Calculated properties

r2SCAN-D4//ωB97X-D3(BJ) predicts that the gas-phase dissociative electron attachment e⁻ + HfH(NMe2)2 → Hf(NMe2)2 + H⁻ (remark: not checked against measurements) has a thermodynamic threshold (T = 0 K) of 2.65 eV.
ωB97M-V//ωB97X-D3(BJ) predicts that the gas-phase dissociative ionization e⁻ + LuBr → Lu + Br⁺ + 2 e⁻ (remark: not checked against measurements; includes a large, rough spin-orbit shift; an atom's spin-orbit lowering may be too small) has a thermodynamic threshold (T = 0 K) of 16.56 eV.
B2GP-PLYP-D3(BJ)//ωB97X-D3(BJ) predicts that the gas-phase dissociative electron attachment e⁻ + Fe(CO)(NO)2 → Fe(CO)(NO) + NO⁻ (remark: not checked against measurements) has a thermodynamic threshold (T = 0 K) of 1.76 eV.
ωB97M-V//ωB97X-D3(BJ) gives electron-impact ion-pair formation from gas-phase NbOBr2 giving NbOBr⁺ and Br⁻ (remark: not checked against measurements) a thermodynamic threshold (T = 0 K) of 8.66 eV.
PBE0-D3(BJ)//ωB97X-D3(BJ) gives electron-impact dissociative attachment of GeH2(AsH3) gas forming GeH(AsH3) and H⁻ (remark: not checked against measurements) a thermodynamic threshold (T = 0 K) of 2.24 eV.
ωB97M-V//ωB97X-D3(BJ) gives the gas-phase dissociative ionization e⁻ + CH3Cl → CH2Cl + H⁺ + 2 e⁻ a thermodynamic threshold (T = 0 K) of 17.65 eV.
r2SCAN-D4//ωB97X-D3(BJ) predicts that electron-impact dissociative attachment of CHClI gas forming CHCl and I⁻ (remark: not checked against measurements; a ground state's spin is unsure) has a thermodynamic threshold (T = 0 K) of -0.49 eV.
PBE0-D3(BJ)//ωB97X-D3(BJ) gives the gas-phase dissociative ionization e⁻ + IrCl(CO)2 → Ir(CO)2⁺ + Cl + 2 e⁻ (remark: not checked against measurements; a ground state's spin is unsure) a thermodynamic threshold (T = 0 K) of 12.45 eV.
PBE0-D3(BJ)//ωB97X-D3(BJ) predicts that the gas-phase dissociative ionization e⁻ + Mo(MeCp)(CO)2 → Mo(MeCp)(CO)⁺ + CO + 2 e⁻ (remark: not checked against measurements) has a thermodynamic threshold (T = 0 K) of 8.46 eV.
r2SCAN-D4//ωB97X-D3(BJ) predicts that the gas-phase dissociative ionization e⁻ + TaF5(py) → TaF4(py) + F⁺ + 2 e⁻ (py: pyridine) (remark: not checked against measurements) has a thermodynamic threshold (T = 0 K) of 23.89 eV.
r2SCAN-D4//ωB97X-D3(BJ) gives TaF5⁻ formation from gaseous TaF5(AsH3) by electron-induced dipolar dissociation with loss of AsH3⁺ (remark: not checked against measurements) a thermodynamic threshold (T = 0 K) of 9.10 eV.
ωB97M-V//ωB97X-D3(BJ) gives the gas-phase dissociative electron attachment e⁻ + MnMe(CO)3 → Mn(CO)3 + CH3⁻ (remark: not checked against measurements; the double hybrid and the other functionals disagree; a ground state's spin is unsure) a thermodynamic threshold (T = 0 K) of 2.07 eV.